Calculated properties

formula	symmetry	case	method	remark	substitution energy [eV]
monoclinic Sc$_{4}$CNSe$_{2}$	P2/m, no. 10	Ta incorporated on the Sc sublattice (TaSc) (next to 2 C and 1 N), 1-in-16 replacement	PET-OMat-S (machine-learned potential)	-	1.30
monoclinic Nb$_{6}$Mo$_{5}$Al	C2/m, no. 12	Zr incorporated on the Nb sublattice (ZrNb) (next to 2 Al, 6 Mo and 6 Nb), 1-in-12 replacement	PBEsol	-	0.18
2H beta-GaSe	-	Ni incorporated on the Ga sublattice (NiGa), 1-in-16 replacement	TM	doubtful: it includes the strain energy of another functional's geometry	1.97
orthorhombic Rb$_{2}$SnAs$_{2}$	Ibam, no. 72	P incorporated on the As sublattice (PAs), 1-in-12 replacement	HSE06	-	0.20